Calculated properties

| crystal | system | method | remark | result |
|---|---|---|---|---|
| antipolar Pbca Hf0.5Zr0.5O2 (100) slab in vacuum (6 cation layers) | Miller indices referred to a 10.0 × 5.2 × 5.1 Å cell, alternating Hf and Zr planes, 1 O each replaced by 2 Cl per surface per 27 Å² cell | LDA on r2SCAN+rVV10 geometries | not checked against measurements | surface energy (mean of both faces, relative to the crystal and free HCl and H2O at 0 K) 0.99 J/m2; energy above the monoclinic bulk (space group P21/c), with HCl and H2O referenced to the free molecules at 0 K 299.5 meV per cation; bulk energy of the parent phase with respect to monoclinic P21/c bulk 26.8 meV per cation; absolute electrostatic potential energy difference between the vacuum regions on either side of the slab 0.00 eV |
| amorphous SiO2 with a free OH coverage of 1.4 per nm² | reaction Si* + Htfac(g) → Si(tfac)* + H* (on O) (tfac = trifluoroacetylacetonate) at a top Si atom (originally bonded to 4 O), A = 1.45 nm² per surface cell | rev-vdW-DF2//r2SCAN+rVV10 | not checked against measurements; one patch of a glass that a learned potential made; the site is in a strained three-membered ring; the surface is metastable, as it has a lower form | energy of reaction for ligand uptake -1.37 eV |
| bare Al(111) surface | Sn atom (bonded to 2 N, and to Al of the surface) of intact adsorbed Sn(NMe2)4, coverage 0.91 × 10¹⁴ cm⁻² | PBEsol ΔSCF on r2SCAN+rVV10 geometries | not checked against measurements; partly dissociated, with a bond stretched by over 18%; at best metastable, as a reacted form is lower | core-level Sn 3d5/2 binding-energy shift (relative to Sn bonded to 4 N in gaseous Sn(NMe2)4, after adding the adsorbate-free surface's work function) -1.99 eV |
| fluorinated monoclinic HfO2(-111), with 18.3 F per nm² | C atom (bonded to 3 H and C; one of 2 alike) of intact adsorbed acetone, coverage 0.76 per nm² | HSE06 ΔSCF on r2SCAN+rVV10 geometries | its lab check passed, but had no case like this; the surface is metastable, as it has a lower form; a bond of the surface opens | C 1s core ionization energy (relative to the vacuum level of the surface with no adsorbate, calibrated using one experimental peak) 291.70 eV |